| Formula | Case | Theory | Remark | Log10 of the rate constant of the reaction from the adsorbed state in s⁻¹ (250 °C) |
|---|---|---|---|---|
| a-SiO2 (4.1 OH/nm²) | reaction O-[C4H12NSi]* + AlMe2(OiPr) → O-AlMe(OiPr)* + [C4H12NSi]Me (AlMe2(OiPr) = isopropoxodimethylaluminium) at a full inhibitor layer of bis(dimethylamino)dimethylsilane (bound by SiMe2(NMe2)2 + H* → SiC4H12N* + C2H7N; 2.1 per nm²), surface cell area 1.45 nm², p = 10 Pa | transition-state theory on optB88-vdW//r2SCAN+rVV10 | not checked against measurements; one patch of a glass that a learned potential made; the slab has a lower form; with estimated vibrations | -6.7 |